DFT results

fluorinated bixbyite Y2O3(111) surface (3.1 bridging F/nm²), surface Y atom (bonded to 5 O, and to F of the adsorbate; 1.5 Å below the adsorbate-free surface's top heavy atom) beside reacted hexafluoroacetylacetone (enol) (split into C5HF6O2 (on Y) and H (on O)), coverage 0.52 per nm² by r2SCAN+rVV10 (remark: other products may be lower) → shortest Y–O bond length 2.23 angstrom, maximum bond distance r_max(Y–O) 2.29 angstrom, Y(surface)-F(adsorbate) bond distance 2.61 angstrom